Calculated properties

RPBE//rev-vdW-DF2 run on bond scission of adsorbed CH₃C(C)O that gives CH₂C(C)O* and H* on molybdenum (110) (remark: not checked against measurements) finished: reaction energy with each species adsorbed separately = -0.05 eV
r²SCAN run on N-terminated rock-salt TiN(111) / C54 TiSi2(001) junction, bottom first and top last, 7:3 matched surface cells, strain ε_max = 2.3%, close-packed directions offset by 18° from each crystal to the one above, unit cell with a shortest and c longest (remark: an idealized interface; a lower structure may exist) finished: area-normalized net Bader charge of the bottom TiN slab = -11.0 e/nm², net Bader charge per unit area of the upper TiSi₂ = 11.0 e/nm²
r2SCAN + T-matrix and Boltzmann transport run on InP, Hf substituting for In, q = +1, defect density 1×10²⁰ cm⁻³, RTA at 300 K, without phonon-carrier scattering (remark: this method missed its lab check on dopants that give free carriers; the defect's scattering is probably a little low) finished: vibrational frequency below which modes carry 50% of the phonon heat flux = 1.3 THz, mean free path below which phonons carry 50% of the heat = 310 nm
ωB97M-V/SMD//B3LYP-D4 with no outer waters run on [W(OH)₅(H₂O)]⁻(aq), distorted octahedral, triplet finished: lowest W–OH Wiberg bond index = 0.52, highest WBI among the W–OH bonds = 0.80, W–O(H2O) WBI = 0.24
PBEsol on HSE06 geometries run on α-Al₂O₃, missing Al atom, charge -1, spin 1, about C1 symmetry, nucleus: Al with 6 O at 1.76 to 2.08 Å, 1.94 Å from the atom with the most spin, mean of 2 alike finished: ²⁷Al CQ = -4.84 MHz, atomic spin population (Voronoi partitioning) = -0.004 electrons
HSE06-D3(BJ)//r2SCAN+rVV10 with a ωB97M-V cluster correction run on Si(100)-(2×1), with one F on each dimer atom, etch step (*Ge)SiF3 → *GeF + SiF2(g) (SiF2 leaving; once the site has reacted with 2 F2; Ge in place of two of the site's Si neighbours), 1.18 nm² cell (remark: r2SCAN+rVV10 missed its lab check on desorption; other bonds change too) finished: reaction energy to the separated products = 3.18 eV
r2SCAN+rVV10 run on vacuum-separated Hf₀.₅Zr₀.₅O₂ (110) slab containing 8 cation planes and constructed from the non-centrosymmetric orthorhombic structure (space group Pca2_1), polar axis c, Hf and Zr in alternate planes, with 1 × (3 O replaced by 2 N) on each face per 37 Å² cell (remark: not checked against measurements) finished: surface stress component parallel to the 5.06 Å lattice vector (positive = tensile) = -3.33 N/m, transverse surface stress (90° to the 5.06 Å cell axis, tensile > 0) = 3.20 N/m, magnitude of the surface shear stress along the 5.06 Å cell edge = 0.28 N/m
a collision-limit estimate on ωB97M-V//PBE0-D3(BJ) run on gas-phase reaction HfCl3(OSiH3) → HfCl2(OSiH3) + Cl (remark: not checked against measurements) finished: log10 k∞ (s⁻¹), upper bound, 200 °C = -38.3, log10 k∞ (s⁻¹), upper bound, 300 °C = -28.5, log10 k∞ (s⁻¹), upper bound, 400 °C = -21.6
scalar-relativistic r2SCAN run on isolated system of one neutral neon atom and one neutral technetium atom, lowest-energy electronic state found finished: energy of the second-lowest electron configuration found relative to the lowest at r = 0.2 Å = 0.38 eV, energy of the second-lowest electron configuration found relative to the lowest at r = 0.3 Å = 0.86 eV, energy of the second-lowest electron configuration found relative to the lowest at r = 0.35 Å = 0.92 eV, energy of the second-lowest electron configuration found relative to the lowest at r = 0.6 Å = 0.20 eV, energy of the second-lowest electron configuration found relative to the lowest at r = 0.7 Å = 0.50 eV, energy of the second-lowest electron configuration found relative to the lowest at r = 0.8 Å = 0.71 eV
RPBE on r2SCAN geometries run on Ru (P63/mmc), Sn on Ru's site at the I2 stacking fault on (0001) (remark: not checked against measurements; the reference site may not be converged) finished: ΔE_seg (site adjacent to the fault plane, nearest position, negative = segregation favored) = -0.768 eV
transition-state theory on RPBE with r2SCAN+rVV10's prefactor run on Mo/Ag(100) (single adatom) (remark: the same calculation in r2SCAN+rVV10 missed its lab check on barriers) finished: single-path hopping rate in the most favourable direction at 25 °C = 51000 s⁻¹, single-path hopping rate in the most favourable direction at 100 °C = 1.8e+06 s⁻¹, single-path hopping rate in the most favourable direction at 250 °C = 1.1e+08 s⁻¹, single-path hopping rate in the most favourable direction at 400 °C = 1e+09 s⁻¹
transition-state theory on r2SCAN+rVV10 run on hydroxylated monoclinic ZrO₂ (1̄11) surface with a bridging OH density of 4.5 nm⁻², reaction O-H* + Hf(NO3)4 → O-Hf(NO3)3* + HNO3, 1.33 nm² supercell, gas pressure 10 Pa (remark: this method missed its lab check on sticking probabilities; a higher saddle may lie on the way; a lower path may exist; includes a rearrangement of the surface; the adsorbed molecule has a nearly broken bond; the saddle may be that of another motion) finished: base-10 logarithm of the per-site net rate in s⁻¹ at 150 °C, assuming no competing reactions = -12.1, base-10 logarithm of the per-site net rate in s⁻¹ at 250 °C, assuming no competing reactions = -6.2, base-10 logarithm of the per-site net rate in s⁻¹ at 350 °C, assuming no competing reactions = -2.2, base-10 logarithm of the per-site net rate in s⁻¹ at 450 °C, assuming no competing reactions = 0.7